Computed values

1. bare W(110), full inhibitor layer of butanal (bound by butanal → C4H7O* + ½ H2), 1.48 nm² cell, 4.0 molecules per nm²: rev-vdW-DF2//r²SCAN+rVV10 (remark: r2SCAN+rVV10 missed its lab check on layers' densities and losses) mean reaction energy per molecule -1.88 eV, reaction energy of putting back the most weakly held molecule -1.69 eV
2. amorphous HfO₂ with 6.7 OH/nm², full inhibitor layer of methanethiol (bound by MeSH + OH* → CH3S* + H2O), 1.19 nm² cell, 3.3 molecules per nm²: r²SCAN+rVV10 (remark: this method missed its lab check on layers' densities and losses; one patch of a glass that a learned potential made) mean reaction energy per molecule 0.10 eV, reaction energy of putting back the most weakly held molecule 0.30 eV
3. amorphous SiO2 with 4.1 OH per nm², full inhibitor layer of (dimethylamino)dimethyl(3,3,3-trifluoropropyl)silane (bound by SiMe2(C2H4CF3)(NMe2) + H* → SiC5H10F3* + C2H7N), 1.45 nm² cell, 2.1 molecules per nm²: ωB97M-V//r²SCAN+rVV10 (remark: r2SCAN+rVV10 missed its lab check on layers' densities and losses; one patch of a glass that a learned potential made; the slab has a lower form) mean reaction energy per molecule -1.19 eV, reaction energy of putting back the most weakly held molecule -1.24 eV
4. clean molybdenum (110) surface, full inhibitor layer of N,N-dimethylaniline (bound by PhNMe2 → C8H10N* + ½ H2), 1.54 nm² cell, 2.0 molecules per nm²: RPBE//r²SCAN+rVV10 (remark: r2SCAN+rVV10 missed its lab check on layers' densities and losses) mean reaction energy per molecule -0.28 eV, reaction energy of putting back the most weakly held molecule 0.35 eV
5. clean copper (111) surface, full inhibitor layer of methanesulfonic acid (bound by MeSO3H → CH3SO3* + ½ H2), 1.48 nm² cell, 5.4 molecules per nm²: RPBE//r²SCAN+rVV10 (remark: r2SCAN+rVV10 missed its lab check on layers' densities and losses) mean reaction energy per molecule 0.51 eV, reaction energy of putting back the most weakly held molecule 1.33 eV
6. amorphous Al₂O₃ with 7.2 OH/nm², full inhibitor layer of 2,2,6,6-tetramethyl-3,5-heptanedione (enol) (bound by Hthd + OH* → C11H19O2* + H2O), 1.11 nm² cell, 1.8 molecules per nm²: rev-vdW-DF2//r²SCAN+rVV10 (remark: r2SCAN+rVV10 missed its lab check on layers' densities and losses; one patch of a glass that a learned potential made; the slab has a lower form) mean reaction energy per molecule -0.74 eV, reaction energy of putting back the most weakly held molecule -0.73 eV
7. TiN(100) (clean surface), full inhibitor layer of pentanenitrile (bound by BuCN → C5H8N* + ½ H2), 1.78 nm² cell, 2.8 molecules per nm²: r²SCAN+rVV10 (remark: this method missed its lab check on layers' densities and losses) mean reaction energy per molecule -1.27 eV, reaction energy of putting back the most weakly held molecule -1.27 eV
8. β-Si₃N₄(0001) with 6.0 × 10¹⁴ cm⁻² OH and 6.0 × 10¹⁴ cm⁻² NH, full inhibitor layer of bis(dimethylamino)dimethylsilane (bound by SiMe2(NMe2)2 + H* → SiC4H12N* + C2H7N), 1.50 nm² cell, 2.0 molecules per nm²: ωB97M-V//r²SCAN+rVV10 (remark: r2SCAN+rVV10 missed its lab check on layers' densities and losses; the slab has a lower form) mean reaction energy per molecule -1.26 eV, reaction energy of putting back the most weakly held molecule -1.43 eV
9. clean ruthenium (0001) surface, full inhibitor layer of 1,2-ethanedithiol (bound by ethanedithiol → C2H5S2* + ½ H2), 1.57 nm² cell, 3.2 molecules per nm²: RPBE//r²SCAN+rVV10 (remark: r2SCAN+rVV10 missed its lab check on layers' densities and losses) mean reaction energy per molecule -1.51 eV, reaction energy of putting back the most weakly held molecule -1.06 eV